crystal	symmetry	case	theory	remark	result
rhombohedral NaErO₂	R3̄m	-	PBEsol+SOC	doubtful	max. atomic spin moment ms 2.713 Bohr magnetons; maximum absolute site-resolved orbital moment m_orb 4.060 Bohr magnetons
Mg₂YAg	-	thin (110)-oriented layer, about 7 Å thick, with indium in place of the outermost magnesium	DFT-r2SCAN	-	workfunction 3.81 eV